Computed values

## CaPbCu4O6 in P21/m
GGA-PBEsol results
mean atomic volume: 13 Å³ per atom